Calculated properties

| compound | space group | theory | N(E) within ~0.2 eV of E$_{F}$ [states/eV per atom] | ⟨v$_{F}$⟩ [10⁵ m/s] | DOS spin polarization near E$_{F}$ [%] | max. atomic spin moment m$_{s}$ [μ_B] |
|---|---|---|---|---|---|---|
| Fe2PtNi | R-3m | DFT (PBEsol) | 0.892 | 3.442 | -58.87 | 2.730 |